Compound, System, Functional, Remark, "r_max(O–H), adsorbate-internal bonds [angstrom]", Intramolecular O–O bond length of the adsorbed species [angstrom]
H2O2 adsorbed on the Mo(110) surface with 2.3 preadsorbed EtCp ligands per nm², 1.75 nm² cell, rev-vdW-DF2, an adsorbed state may be short-lived, 1.01, 1.47